{"compound": "RuRh3Co2", "space_group": "P3m1", "method": "MACE-MPA-0 (machine-learned potential)", "lowest ω_opt(Γ) (< 0 if imaginary) [cm^-1]": 69.33}
{"compound": "Mn3Fe3Ge2", "space_group": "P-6m2", "system": "neutral B interstitial, 24-atom cell", "method": "HSE06", "density of states within about 0.4 eV of the Fermi energy [states/eV per atom]": 0.336, "spin polarisation in the vicinity of the Fermi level [%]": -24.14, "cell spin magnetic moment [Bohr magnetons]": 57.56, "max. atomic spin moment m_s [Bohr magnetons]": 3.872}
{"compound": "LiZrRhPb", "space_group": "F-43m", "system": "(110) surface, 9.2 Å film", "method": "HISS+SOC", "ionisation energy [eV]": 3.16}
{"compound": "Rh4Co6NiRu", "space_group": "P-1", "method": "HSE06", "remark": "doubtful", "formation enthalpy [eV atom⁻¹]": -0.15}
{"compound": "GeSi4C2", "space_group": "Cm", "system": "aluminum-on-silicon substitution (Al_Si) (site 5 of 8), 1 in 24", "method": "AM05", "remark": "doubtful: it includes the strain energy of another functional's geometry", "substitution energy [eV]": 0.80}
{"compound": "InAlAsSb", "space_group": "Pmn2_1", "system": "(100) surface, 10.8 Å film", "method": "HSE06", "avg. NN distance r_NN [Å]": 2.540, "separation of the film's two opposite outermost atomic planes [Å]": 9.179, "shortest interatomic distance d_min [Å]": 2.398}
{"compound": "SnF3", "space_group": "Fm-3m", "method": "PBEsol", "remark": "doubtful", "hole conductivity effective mass (directional harmonic mean) [mₑ]": 1.125}
{"compound": "La2FeSnO6", "space_group": "R-3", "system": "(11-20) surface, 5.8 Å film", "method": "r²SCAN+rVV10", "remark": "not the ground state", "magnetic moment [μB/atom]": 0.40}